Simulation summary

r2SCAN run on ordered Sr0.5Ca1.5LaSbO6 in P1 finished: number of 5p electrons per antimony atom in filled states = 1.0, band center ε_5p − E_VBM of occupied Sb states = -3.81 eV, number of 2p electrons per oxygen atom in filled states = 5.1, band center ε_2p − E_VBM of occupied O states = -1.52 eV